r²SCANh predicts that CsCuS2 (cesium copper sulfide) in #63 has a formation energy per atom of -0.70 eV atom⁻¹.

r²SCAN+rVV10 predicts that Mg3AsCl3 in #221 has a formation energy per atom of -1.66 eV atom⁻¹.

r2SCAN meta-GGA gives Zr4SnC3 (zirconium tin carbide) in #166 a formation energy per atom of -0.94 eV atom⁻¹.

r2SCAN meta-GGA predicts that rock-salt GaTe in Fm-3m has a formation energy per atom of -0.21 eV atom⁻¹. In experiments on GaTe (C2/m), the formation enthalpy is -78.8 kJ/mol (298 K, calorimetry).

r2SCAN meta-GGA predicts that GeBr2 in Pnma has a formation energy per atom of -0.56 eV atom⁻¹.

r2SCAN meta-GGA gives TcOsAl2 in Fm-3m a formation energy per atom of -0.37 eV atom⁻¹.

r²SCAN+rVV10 predicts that Ba2CaLaSb3 (barium calcium lanthanum antimonide) in #9 has a formation energy per atom of -1.35 eV atom⁻¹.

r²SCAN+rVV10 predicts that Ir2BeB2 (iridium beryllium boride) in #139 has a formation energy per atom of -0.45 eV atom⁻¹.

r2SCAN meta-GGA predicts that Ba2Cd(BO3)2 in #12 has a formation energy per atom of -2.69 eV atom⁻¹.

r2SCAN meta-GGA gives LiHfF5 (lithium hafnium fluoride) in #15 a formation energy per atom of -3.82 eV atom⁻¹.

r²SCAN+rVV10 gives LaBiO2Te in #63 a formation energy per atom of -2.18 eV atom⁻¹.

HSE06 hybrid DFT gives SrZnO2 (strontium zinc oxide) in #62 a formation energy per atom of -2.15 eV atom⁻¹.

HSE06 hybrid DFT predicts that lorenzenite (Na2Ti2Si2O9) has a formation energy per atom of -2.88 eV atom⁻¹.

optB86b-vdW predicts that Pt3Bi4Te2 (platinum bismuth telluride) in #157 has a formation energy per atom of -0.27 eV atom⁻¹.

r²SCAN+rVV10 gives In3AsTe3 in #160 a formation energy per atom of -0.40 eV atom⁻¹.

r2SCAN meta-GGA gives KBiF6 (potassium bismuth fluoride) in #225 a formation energy per atom of -2.37 eV atom⁻¹.

r2SCAN meta-GGA gives CsBa2LaO4 (cesium barium lanthanum oxide) in #65 a formation energy per atom of -2.77 eV atom⁻¹.

r2SCAN meta-GGA predicts that K2Sn2BiAs (potassium tin bismuth arsenide) in #4 has a formation energy per atom of -0.38 eV atom⁻¹.

r²SCAN+rVV10 predicts that Mg2Sb (magnesium antimonide) in #164 has a formation energy per atom of -0.28 eV atom⁻¹.

DFT (PBEsol) gives RbCu2Te2 (rubidium copper telluride) in #139 a formation energy per atom of -0.39 eV atom⁻¹.

r2SCAN meta-GGA gives ScNi2P2 in I4/mmm a formation energy per atom of -1.01 eV atom⁻¹.

r2SCAN meta-GGA predicts that KCu2VS4 (potassium copper vanadium sulfide) in #40 has a formation energy per atom of -0.97 eV atom⁻¹.

HSE06 hybrid DFT predicts that TlAuSe (thallium gold selenide) in #63 has a formation energy per atom of -0.29 eV atom⁻¹.

r²SCAN+rVV10 predicts that KLi5Se3 (potassium lithium selenide) in #38 has a formation energy per atom of -1.30 eV atom⁻¹.